- LuYS3 (Cmcm, orthorhombic): GGA-PBEsol volume 21.2 Å³ per atom